- monoclinic ZrO₂, point defect In(Zr), charge 0, spin 1/2, about C1 symmetry, nucleus: Zr with 7 O at 2.06 to 2.28 Å, 2.13 Å from the atom with the most spin: DD-PBE0 on HSE06 geometries (remark: a lower, rearranged state exists) CQ(⁹¹Zr) -20.5 MHz, site spin magnetisation (Voronoi-cell integration) -0.008 electrons